hybrid DFT (HSE06) gives Ti on Ga's site near the interface of amorphous Al2O3 on β-Ga2O3(-201) (2.3 Å into the β-Ga2O3 from interface 1) (remark: one site in one model; shallow levels aren't counted) a stable charge with the Fermi level at the VBM of β-Ga2O3 of 1 e and a stable charge with the Fermi level at the CBM of β-Ga2O3 of 0.00 e.
hybrid DFT (HSE06) predicts that C on O's site with added H near the interface of amorphous SiO2 on β-Ga2O3(-201) (3.2 Å into the β-Ga2O3 from interface 1) (remark: one site in one model; shallow levels aren't counted; the passivant doesn't stay bonded at the defect; includes a wider rearrangement of the stack; its depth differs with its charge) has a stable charge with the Fermi level at the VBM of β-Ga2O3 of 7 e and a stable charge with the Fermi level at the CBM of β-Ga2O3 of -1 e.